Simulation summary

We ran DFT (PBEsol) on a neutral nickel vacancy (site 1 of 2) in orthorhombic SnNi$_{3}$ (space group No. 59) (32-atom cell) and found that its density of states within about 0.4 eV of the Fermi level is 0.805 states/eV per atom.
We ran DFT (PBEsol) on a phosphorus-on-silicon substitution (site 2 of 3) in trigonal NbSi$_{3}$C$_{4}$ (space group No. 156) (1 in 12) (remark: doubtful: the average over energy may be far from the value at the Fermi level itself, and can even change the other way) and found that its density of states within about 0.4 eV of the Fermi level is 0.284 states/eV per atom.
We ran r²SCAN+D3(BJ) on a bismuth-on-sulfur substitution (next to 3 Nb) in trigonal NbHfS$_{4}$ (space group No. 164) (25% Bi) and found that its density of states within about 0.4 eV of the Fermi level is 0.393 states/eV per atom.
We ran DFT (PBE) on a chlorine-on-nitrogen substitution (site 3 of 4) in trigonal ordered W$_{0.5}$Mo$_{0.5}$N (space group No. 156) (1 in 16) and found that its density of states within about 0.4 eV of the Fermi level is 0.436 states/eV per atom.
We ran PBEsol+D3(BJ) on a neutral silicon vacancy (site 2 of 5) in monoclinic Si$_{5}$C$_{3}$ (space group No. 6) (32-atom cell) and found that its density of states within about 0.4 eV of the Fermi level is 0.193 states/eV per atom.
We ran DFT (PBEsol) on a tantalum-on-molybdenum substitution (next to 6 Mo and 2 Ti) in orthorhombic Mo$_{5}$Ti$_{2}$ (space group No. 69) (20% Ta) and found that its density of states within about 0.4 eV of the Fermi level is 0.954 states/eV per atom.
When a neutral interstitial oxygen atom in Cu3Au-type Ir$_{3}$V (32-atom cell) is calculated with r²SCAN+rVV10, the density of states within about 0.4 eV of the Fermi level is 0.589 states/eV per atom.
We ran DFT (PBEsol) on a neutral manganese vacancy in cubic manganese diselenide (space group No. 205) (24-atom cell) and found that its density of states within about 0.4 eV of the Fermi level is 0.666 states/eV per atom, its spin polarisation near the Fermi level is -77.88 %, its net spin moment of the cell is 9.116 μB and its largest spin moment on one atom is 1.414 μB.